Ba3NF3 (P21/m), (010) surface, 4.0 Å film / hybrid DFT (HSE06) / surface energy: 0.4 J/m2
Cd$_{2}$SnSe$_{4}$ (I-42m), Au dopant on a Cd site (Au$_{\mathrm{Cd}}$), substituted fraction x = 1/10 / RS-DDH / calculated gap between filled and empty levels: 0.922 eV / net spin moment of the cell: 1 μB / largest spin moment on one atom: 0.229 μB
K2Sr2Ge2O7 (P-3) / DFT (r2SCAN) / electron effective mass: 0.46 m_e
Hf$_{2}$O (Pnnm) / mTASK / density of states within about 0.4 eV of the Fermi level: 0.265 states/eV per atom
NbNi3 (P63/mmc) / mBEEF / formation energy: -0.3 eV/atom [lab value: NbNi3 (δ): formation enthalpy = -130 kJ/mol, or -0.33 eV/atom]
Sc$_{5}$Ge$_{3}$ (P6$_{3}$/mcm), Ru dopant on a Ge site (Ru$_{\mathrm{Ge}}$), substituted fraction x = 1/12 / hybrid DFT (HSE06) / density of states within about 0.4 eV of the Fermi level: 0.383 states/eV per atom
KBiSTe (R3m), (11-20) surface, 8.6 Å film / HSE12 / ionization potential: 5.0 eV
Sn$_{4}$GeSe$_{10}$ (C2/m), 2D sheet, 2-layer-thick film / r2SCAN+D3(BJ)-ATM / ionization potential: 6.2 eV